| Formula | Functional | Remark | Result |
|---|---|---|---|
| Ni(111) deposited on baddeleyite-type ZrO2(111) | r2SCAN+rVV10 | - | equilibrium interfacial distance d0 1.57 angstrom |
| ZrRu(100) grown on AuSn4(010) | r2SCAN+rVV10 | - | W_sep 3.01 J/m²; shortest distance across the interface 2.73 angstrom; Φ(ZrRu) − Φ(AuSn4) -0.27 eV |
| Fm-3m ZrN(100) on P-3m1 La2O3(0001) | r2SCAN+rVV10 with HSE06 band edges | this method failed a lab check: a barrier's change between two metals on one substrate | Schottky barrier height for electrons 1.27 eV; Schottky barrier height for holes 4.01 eV |
| SiO2(001) [P41212] grown on Cu(100) | r2SCAN+rVV10 | an idealized interface; this method failed its lab check | ion-clamped inverse interfacial capacitance Ci⁻¹ -2.5 m²/F; clamped-ion EOT penalty -0.9 angstrom |
| Yb3Si5(10-10) grown on Pt2Si(101) | r2SCAN+rVV10 | - | W_sep 2.90 J/m²; shortest distance across the interface 2.33 angstrom; Φ(Yb3Si5) − Φ(Pt2Si) -0.89 eV |
| crystalline Mo3Pt on amorphous Al2O3 with 2 O/nm² between them | DFT (r2SCAN) | a learned potential made the glass | work function Φ of the detached electrode 4.924 eV; unrelaxed work of separation 2.243 J/m² |
| Y2In on SiGe(001) | r2SCAN with HSE06 band edges | this method failed its lab check | Schottky barrier height for electrons 0.33 eV; Schottky barrier height for holes 0.70 eV |
| crystalline OsW on top of a-Al2O3, with 4.5 interfacial O atoms per nm² | r2SCAN with HSE06 band edges | a learned potential made the glass; doubtful | Schottky barrier height for holes 3.684 eV |
| PtGe2(110) grown on LiAlSi(110) | r2SCAN+rVV10 | - | shortest distance across the interface 2.35 angstrom; interface dipole 0.68 eV |
| Ca3PN(110) grown on cubic CdS(110) | r2SCAN+rVV10 | - | W_sep 1.22 J/m²; shortest distance across the interface 2.20 angstrom; interface dipole -2.74 eV |
| SnO(001) grown on NbRuSb(100) | r2SCAN+rVV10 | - | W_sep 1.24 J/m²; shortest distance across the interface 2.54 angstrom; interface dipole 0.32 eV |
| Im-3m Cs(100) on I41/amd TiO2(112) | r2SCAN+rVV10 | - | shortest distance across the interface 2.76 angstrom; interface dipole -3.26 eV |